Computed values

[r²SCAN] monoclinic HfO₂ [No. 14], substitutional S on the O site complexed with substitutional Sc on the Hf site (S_{O}–Sc_{Hf}), charge +3, at a 3-fold site of O, C1 symmetry: average distance between the defect S atom and 2 neighboring O atoms = 1.646 Å, total spin magnetic moment = 0 μB